Simulation summary

* an O vacancy near the interface of amorphous Al2O3 on β-Ga2O3(-201), 2.6 Å into the amorphous Al2O3 from interface 2, at a site bonded to 3 Al: r²SCAN (remark: one site in one model; includes a wider rearrangement of the stack; not converged with the cell's size; a lower structure may be missing; the same calculation in HSE06 missed its lab check) (+2/0) charge transition level above the VBM of β-Ga2O3 2.97 eV